{"formula": "cubic AlFe₂Si", "sg": "Fm3̄m", "xc": "PBEsol", "D_calc [g cm⁻³]": 6.471, "⟨dNN⟩ [Å]": 2.404, "a-axis length [Å]": 5.552, "average distance from the Al site to its 8 nearest neighbors [Å]": 2.404}
{"formula": "cubic zinc indium telluride (ZnIn₂Te₄)", "sg": "Fd3̄m", "measured": "ZnIn2Te4 (defect chalcopyrite, I-4): density 5.83 g/cm³", "xc": "PBEsol", "D_calc [g cm⁻³]": 6.252, "⟨dNN⟩ [Å]": 2.750, "a-axis length [Å]": 11.96, "average distance from the Te site to its 4 nearest neighbors [Å]": 2.876}